Simulation summary

r2SCAN run on CaRhGe₂ (space group Cmcm) finished: average Bader charge of Ca = 1.38 e, average Bader charge of Rh = -0.94 e, average Bader charge of Ge = -0.22 e
r2SCAN run on Au8Al (space group I4/mmm) finished: average Bader charge of Au = -0.22 e, average Bader charge of Al = 1.77 e
r2SCAN run on Fr₂EuAgF₆ (space group Fm3̄m) finished: average Bader charge of Fr = 0.93 e, average Bader charge of Ag = 0.83 e, average Bader charge of Eu = 2.20 e, average Bader charge of F = -0.82 e
r2SCAN run on Hf3Ag (space group Pm-3n) finished: average Bader charge of Hf = 0.59 e, average Bader charge of Ag = -1.77 e
r2SCAN run on Ca2ZnGa7 (space group P-4m2) finished: average Bader charge of Ca = 1.40 e, average Bader charge of Zn = -0.13 e, average Bader charge of Ga = -0.38 e
r2SCAN run on Ag2SiP2 (space group I-42d) finished: average Bader charge of Ag = 0.21 e, average Bader charge of Si = 2.12 e, average Bader charge of P = -1.27 e
r2SCAN run on pyrochlore Pr₂Sn₂O₇ finished: average Bader charge of Pr = 2.24 e, average Bader charge of Sn = 2.57 e, average Bader charge of O = -1.37 e
r2SCAN run on Y₂Pt₇Ga₁₂ (space group P6̄) finished: average Bader charge of Y = 1.83 e, average Bader charge of Pt = -1.43 e, average Bader charge of Ga = 0.53 e
r2SCAN run on BaRhIn₅ (space group P4/mmm) finished: average Bader charge of Ba = 1.01 e, average Bader charge of Rh = -0.97 e, average Bader charge of In = -0.01 e
r2SCAN run on ErPtGa (space group Pnma) finished: average Bader charge of Er = 1.67 e, average Bader charge of Pt = -1.79 e, average Bader charge of Ga = 0.12 e
r2SCAN+rVV10 run on CuZr₄Te₈ (space group F4̄3m) finished: average Bader charge of Cu = 0.24 e, average Bader charge of Zr = 1.75 e, average Bader charge of Te = -0.91 e
r2SCAN run on Y₃MgCuAu₂In₂ (space group Amm2) finished: average Bader charge of Y = 1.69 e, average Bader charge of Mg = 1.42 e, average Bader charge of Cu = -1.41 e, average Bader charge of Au = -2.11 e, average Bader charge of In = -0.44 e
r2SCAN run on La₂RuAl₃ (space group P6₃/mmc) finished: average Bader charge of La = 1.18 e, average Bader charge of Ru = -2.46 e, average Bader charge of Al = 0.03 e
r2SCAN run on Ca4MgZn5 (space group P4/mmm) finished: average Bader charge of Ca = 1.29 e, average Bader charge of Mg = 1.44 e, average Bader charge of Zn = -1.32 e
r2SCAN run on Sc₄NiPt₂Ag (space group R3̄m) finished: average Bader charge of Sc = 1.61 e, average Bader charge of Ni = -1.16 e, average Bader charge of Pt = -2.16 e, average Bader charge of Ag = -0.97 e
r2SCAN+rVV10 run on C₁₀H₁₀ClNO₄ (space group P2₁/m) finished: average Bader charge of C = 0.36 e, average Bader charge of H = 0.28 e, average Bader charge of O = -1.25 e, average Bader charge of N = -1.20 e, average Bader charge of Cl = -0.24 e
r2SCAN+rVV10 run on CsTl₂LaCl₆ (space group R3) finished: average Bader charge of Cs = 0.88 e, average Bader charge of Tl = 0.75 e, average Bader charge of La = 2.11 e, average Bader charge of Cl = -0.75 e
r2SCAN run on RuCuZn3 (space group Cmcm) finished: average Bader charge of Ru = -0.56 e, average Bader charge of Cu = -0.06 e, average Bader charge of Zn = 0.21 e
r2SCAN+rVV10 run on MnMoSe₄ (space group Cm) finished: average Bader charge of Mn = 1.05 e, average Bader charge of Mo = 1.19 e, average Bader charge of Se = -0.56 e
r2SCAN+rVV10 run on Th₅GeSe₄ (space group Immm) finished: average Bader charge of Th = 1.70 e, average Bader charge of Ge = -1.98 e, average Bader charge of Se = -1.63 e
r2SCAN run on filled β-Mn-type Mo₃Pt₂N finished: average Bader charge of Mo = 1.08 e, average Bader charge of Pt = -0.87 e, average Bader charge of N = -1.48 e
r2SCAN+rVV10 run on C₁₃H₁₉NO₄S (space group P2₁) finished: average Bader charge of C = 0.20 e, average Bader charge of H = 0.04 e, average Bader charge of O = -1.26 e, average Bader charge of N = -1.33 e, average Bader charge of S = 3.05 e
r2SCAN run on TaNbO₅ (space group Pnma) finished: average Bader charge of Ta = 2.90 e, average Bader charge of Nb = 2.99 e, average Bader charge of O = -1.18 e
r2SCAN run on TaNbNi (space group Fddd) finished: average Bader charge of Ta = 0.54 e, average Bader charge of Nb = 0.69 e, average Bader charge of Ni = -1.23 e
r2SCAN run on ZrVRu₂ (space group Fm3̄m) finished: average Bader charge of Zr = 1.57 e, average Bader charge of V = 1.03 e, average Bader charge of Ru = -1.30 e
r2SCAN+rVV10 run on BaGeS₂ (space group P2₁/c) finished: average Bader charge of Ba = 1.48 e, average Bader charge of Ge = 0.74 e, average Bader charge of S = -1.11 e
r2SCAN run on BaIr2Sn2 (space group I4/mmm) finished: average Bader charge of Ba = 1.28 e, average Bader charge of Ir = -1.15 e, average Bader charge of Sn = 0.51 e
r2SCAN run on Ni₆SbAs (space group P4/mmm) finished: average Bader charge of Ni = -0.02 e, average Bader charge of Sb = 0.31 e, average Bader charge of As = -0.20 e
r2SCAN run on Pt8In2P (space group P4/mmm) finished: average Bader charge of Pt = -0.33 e, average Bader charge of In = 1.16 e, average Bader charge of P = 0.32 e
r2SCAN+rVV10 run on Tl₃PaU₃Te₈ (space group R3̄m) finished: average Bader charge of Tl = 0.50 e, average Bader charge of Pa = 1.85 e, average Bader charge of U = 1.67 e, average Bader charge of Te = -1.04 e
r2SCAN+U run on Sr₃Fe₂O₄Cl₂ (space group I4/mmm) finished: average Bader charge of Sr = 1.59 e, average Bader charge of Fe = 1.29 e, average Bader charge of O = -1.42 e, average Bader charge of Cl = -0.83 e
r2SCAN run on Y3RhIr2Zn3 (space group P-62m) finished: average Bader charge of Y = 1.70 e, average Bader charge of Rh = -1.28 e, average Bader charge of Ir = -1.90 e, average Bader charge of Zn = -0.01 e